First-principles data

At the DFT (r2SCAN) level, CaZnSeTe [R3m] (remark: without LO-TO splitting) shows a highest optical phonon frequency at Γ of 249 cm^-1.
According to PET-MAD-S 1.6 (machine-learned potential), ordered Sc3P2Se0.5S0.5 [C2, #5] (remark: without LO-TO splitting) has a highest optical phonon frequency at Γ of 348 cm^-1.
At the PET-OMat-S (machine-learned potential) level, CaMgAg4Si2S8 [Amm2, #38] (remark: without LO-TO splitting) shows a highest optical phonon frequency at Γ of 503 cm^-1.
According to DFT-PBEsol, Ti3Ir intermetallic [Immm, #71] (remark: without LO-TO splitting) has a highest optical phonon frequency at Γ of 301 cm^-1.